Computed values

r2SCAN run on Cs2NpB2O7 in C2/c, #15 finished: saturation magnetisation μ_0M_s = 0.056 T
r2SCAN run on LiMg2AlS4 in Pmn2_1, #31 finished: electron band mass = 0.32 mₑ
r2SCAN+rVV10 run on GaNb2Te4 in C2/m finished: gallium 4s density of states at the Fermi energy per eV per gallium atom = 0.13, gallium 4p density of states at the Fermi energy per eV per gallium atom = 0.088, niobium 4d density of states at the Fermi energy per eV per niobium atom = 0.77, tellurium 5s density of states at the Fermi energy per eV per tellurium atom = 0.009, tellurium 5p density of states at the Fermi energy per eV per tellurium atom = 0.19
r2SCAN+rVV10 run on Rb3InS3 in C2/m, #12 finished: S 3p-band center vs. VBM (occupied states) = -0.85 eV
r2SCAN run on Ca7Si3N2 in P2/m, #10 finished: formation energy from the elements = -0.73 eV/atom
r2SCAN run on MnPd6Zn5 in Cmmm, #65 finished: shear modulus G = 59.8 GPa, E = 159 GPa, Poisson coefficient = 0.33, volumetric mass density = 10 g cm⁻³, incompressibility K = 156 GPa, universal elastic anisotropy index = 1.2
r2SCAN run on Ca2Pd3ZnGe4 in P-4m2, #115 finished: C11 = 129 GPa, C12 = 54.3 GPa, C13 = 86.7 GPa, C33 = 135 GPa, C44 = 30.0 GPa, C66 = 21.3 GPa
r2SCAN+rVV10 run on Y6Bi5Sb in C2/m, #12 finished: unscreened free-carrier plasma energy ħω_p = 2.20 eV, lowest plasmon energy ħω_pl = 14.89 eV, solar energy absorption of an opaque layer = 59 %, T_lum (film thickness 10 nm) = 32 %, hyperbolic window width = 0.00 eV, average interband ε₂ between 800 and 2500 nm = 8.6
r2SCAN run on TiTaCAs in P-6m2, #187 finished: unscreened free-carrier plasma energy ħω_p = 2.52 eV, smallest principal value of unscreened ħω_p = 2.33 eV, lowest plasmon energy ħω_pl = 21.54 eV, solar energy absorption of an opaque layer = 45 %, T_lum (film thickness 10 nm) = 25 %, hyperbolic window width = 0.00 eV
r2SCAN run on Sr2CaMoO6 in Fm-3m finished: electron effective mass m_n* (density of states) = 2.8 mₑ, effective density of states in the conduction band at 300 K = 1.2e+20 per cm³, spacing of the two lowest CBs = 0.62 eV, m_h* = 2.3 mₑ, valence-band density-of-states effective mass = 6.6 mₑ, valence band effective density of states N_v at 300 K = 4.3e+20 per cm³
r2SCAN+rVV10 run on LiMgIn2Br5 in Cmc2_1, #36 finished: formation energy from the elements = -1.25 eV/atom
r2SCAN run on Sc4Rh7Si6 in Im-3m, #229 finished: Re(ε) at 633 nm = 7.7, ε_2 at 633 nm = 26
r2SCAN run on Ba2LuNpO6 in Fm-3m finished: electron effective mass m_n* (density of states) = 27 mₑ, effective density of states in the conduction band at 300 K = 3.5e+21 per cm³, spacing of the two lowest conduction bands in the spin channel of the CBM = 0.00 eV, m_h* = 5.0 mₑ, valence-band density-of-states effective mass = 5.0 mₑ, valence band effective density of states N_v at 300 K = 2.8e+20 per cm³
HSE06 run on C4H16Br3CeO4 in P-1 finished: calculated min. direct gap = 4.67 eV
r2SCAN run on Au5Al3 in P4/mmm, #123 (remark: metallic, and in good metals electrons carry most of the heat) finished: ratio of bulk modulus to shear modulus = 5.04, longitudinal wave speed c_L = 3.65 km/s, sound velocity v_T (shear mode) = 1.45 km/s, average elastic wave velocity v_m = 1.64 km/s, θ_Debye = 192 K, glass limit of κ_lat = 0.56 W m-1 K-1
r2SCAN run on MgPdAl2 in Cmcm, #63 finished: bulk resistivity times mean free path along the axis where the product is largest = 19.1 ×10⁻¹⁶ Ω m²
r2SCAN run on La2PtGa8 in P4/mmm, #123 finished: average atomic basin volume of lanthanum from Bader analysis = 21.3 Å^3, average atomic basin volume of platinum from Bader analysis = 23.5 Å^3, average atomic basin volume of gallium from Bader analysis = 20.0 Å^3
r2SCAN run on AgAu2Zn2 in P4/mbm finished: absorptive part of the interband relative permittivity at 3 eV = 8.1, absorptive part of the interband relative permittivity at 5 eV = 3.4
r2SCAN run on Rb2PaWO6 in Fm-3m finished: density of states at the Fermi energy including spin-orbit interaction = 0.44 per eV per atom
r2SCAN+U run on Ac3Cu2RuO9 in C2/m finished: electronic DOS at the Fermi energy = 0.051 per eV per atom
r2SCAN run on K3NbF8 in P6_3mc, #186 finished: average atomic basin volume of potassium from Bader analysis = 18.6 Å^3, average atomic basin volume of niobium from Bader analysis = 8.4 Å^3, average atomic basin volume of fluorine from Bader analysis = 14.8 Å^3
r2SCAN run on Sc2AuGa in P4/mmm, #123 finished: calculated bandgap energy = 0.00 eV
r2SCAN run on V7Ru in I4/mmm finished: formation energy from the elements = -0.20 eV/atom
r2SCAN+rVV10 run on C14H14Cl2FeN3O3 in P-1, #2 finished: mean atomic volume = 10.2 Å^3/atom
r2SCAN run on BaNi2SbAs in I4mm, #107 finished: V_zz at the Ba nucleus = -3.44 ×10²¹ V/m², barium electric field gradient (EFG) asymmetry parameter = 0.00, magnitude of e²qQ/h at the Ba site = 19.6 MHz, highest-frequency Ba NQR line = 9.82 MHz, V_zz at the Ni nucleus = 0.88 ×10²¹ V/m², nickel electric field gradient (EFG) asymmetry parameter = 0.28
r2SCAN run on Sc4GeAsS2 in P2/m, #10 finished: reflectance at 450 nm = 36 %, reflectance at 550 nm = 40 %, reflectance at 633 nm = 39 %, reflectance at 650 nm = 39 %
r2SCAN run on Sc8PdAu2 in C2/m finished: bulk elastic modulus = 81 GPa
r2SCAN run on Y2Ti3Ge4 in P2_1/c, #14 finished: yttrium 4d density of states at the Fermi energy per eV per yttrium atom = 0.56, titanium 3d density of states at the Fermi energy per eV per titanium atom = 1.04, germanium 4s density of states at the Fermi energy per eV per germanium atom = 0.008, germanium 4p density of states at the Fermi energy per eV per germanium atom = 0.12
r2SCAN run on Ti4SiPN2 in P-6m2 finished: Re(ε) at 633 nm = -1.9, ε_2 at 633 nm = 26
r2SCAN run on Ba2In2Ga in C2/m finished: Ba 5p orbital occupancy per atom = 6.0, DOS-weighted average of E − E_F over occupied Ba 5p states = -14.00 eV, In 5s orbital occupancy per atom = 1.3, DOS-weighted average of E − E_F over occupied In 5s states = -5.23 eV, In 5p orbital occupancy per atom = 2.6, DOS-weighted average of E − E_F over occupied In 5p states = -1.54 eV
r2SCAN run on PbScO2F in P4mm finished: electron effective mass m_n* (density of states) = 0.39 mₑ, effective density of states in the conduction band at 300 K = 6.1e+18 per cm³, spacing of the two lowest CBs = 1.33 eV, m_h* = 1.2 mₑ, valence-band density-of-states effective mass = 3.0 mₑ, valence band effective density of states N_v at 300 K = 1.3e+20 per cm³
r2SCAN shifted to the HSE06 gap run on matlockite-type strontium fluorochloride finished: absorption threshold for vertical transitions at α = 1 μm⁻¹ = 7.89 eV, calculated absorption threshold measured from the band-gap energy = 0.52 eV, absorption threshold for vertical transitions at α = 10 μm⁻¹ = 8.31 eV, coefficient of direct absorption for 589 nm light = 0.00 per μm, limiting efficiency of a 0.5-micrometre-thick solar cell based on the direct absorption spectrum = 0.0 %